crystal	symmetry	system	method	remark	result
gaseous Zr(NH2)2	-	name: diamidozirconium	CCSD(T)//ωB97X-D3(BJ)	not checked against measurements; a ground state's spin is unsure	AIE 6.04 eV; vertical electron affinity EA_v 0.49 eV; adiabatic electron affinity E_ea 0.62 eV
interstitial N at the tetragonal WSi₂(110)/Ti-terminated TiN(111) interface	-	energetically preferred site, 0.71 nm² of interface per solute atom, 4:9 surface cells matched at 0.2°, mismatch strain of 1.2% and 0.4% taken up by TiN	r2SCAN	an idealized interface, with no sites tried inside the TiN	distance from the N solute to the nearest Si atom 1.75 Å; distance from the N solute to the nearest Ti atom 1.98 Å; distance from the N solute to the nearest W atom 2.17 Å; N solute charge from Bader analysis -1.99 e; N solute Voronoi volume 9.1 Å3
the gas-phase oxidative addition Ir(acac)(CO) + HI → IrH(acac)I(CO)	-	acac: acetylacetonate	ωB97X-D3(BJ)	-	Ir partial charge in the first reactant (Hirshfeld scheme) 0.11 e; bond distance d(I–H) (reactant 2, reacting bond) 1.61 Å; Mayer's bond order for the reacting iodine-hydrogen bond in the second-listed reactant 0.99; net atomic charge of I in the second reactant from Hirshfeld analysis -0.06 e
4H-SiC	P6₃mc, No. 186	point defect Si_C, at a cubic (k) C lattice site, total spin moment 1 μB in the +1 charge state and 0 μB in the 0 charge state	DD-r2SCAN	-	configuration-coordinate difference ΔQ between the q = +1 and q = 0 equilibrium geometries 0.70 amu^½ Å; maximum atomic displacement between charge states +1 and 0 0.05 Å